Calculated properties

Formula; Functional; Bulk modulus in HSE06 [GPa]; Shear modulus in HSE06 [GPa]; Young's modulus in HSE06 [GPa]
double perovskite Ba2MgMoO6; hybrid DFT (HSE06); 133; 80; 200